Compound	System	Theory	Remark	N_contacts/A for N(film)–Ti(electrode) [per nm²]	Shortest contact distance between film N and electrode Ti atoms [angstrom]	Average contact length d_avg from nitrogen in the film to titanium in the electrode [angstrom]	N_contacts/A for Mg(film)–Ti(electrode) [per nm²]	Shortest contact distance between film Mg and electrode Ti atoms [angstrom]	Average contact length d_avg from magnesium in the film to titanium in the electrode [angstrom]
shorted parallel-plate capacitor made of (0001)-oriented WZ Al0.67Sc0.33N and (111)-oriented, titanium-terminated TiN electrodes	8 cation planes thick, ordered alloy with zigzag chains of the rarer cation, rock-salt TiN strained to fit the film, single domain, with Mg in place of all the outermost cations at its top interface, polarized away from the top interface, at the interface that the polarization points away from	r2SCAN+rVV10	not checked against measurements; the electrode is strained by up to 5.6%	25.3	1.87	2.10	36.2	2.71	3.19